Simulation summary

We ran r2SCAN ΔSCF on r2SCAN+rVV10 geometries on a surface Al atom (bonded to 5 O; 0.7 Å below the adsorbate-free surface's top heavy atom) beside reacted GaMe3 (split into CH3Ga (on O) and 2 × CH3 (on Al)) on bare α-Al2O3(0001) (coverage 0.73 per nm²) (remark: its lab check passed, but had no case like this; other products may be lower) and found that its Al 2p3/2 CLS relative to the substrate component is -0.07 eV, its Al 2p3/2 initial-state shift vs. the substrate line is -0.23 eV and its final-state contribution to the Al 2p3/2 core-level shift relative to the substrate peak is 0.16 eV.